formula & system & functional & remark & quadrupole coupling C_Q of ⁶⁷Zn [MHz] \\
\hline
low-density a-InGaZnO$_4$ model with ρ = 5.24 g·cm⁻³ & Zn atom (bonded to 4 O; 3.11 Å from the defect) at an O vacancy holding two H (charge +2; as one H on metal and a hydroxyl; the missing O was bonded to 1 In, 1 Ga and 1 Zn; nearest metals Ga at 1.6 Å, Zn at 2.0 Å, Zn at 3.0 Å, In at 3.0 Å and In at 3.6 Å) & LAK on r2SCAN geometries & such values missed their lab check; a learned potential made the glass & 32.0 \\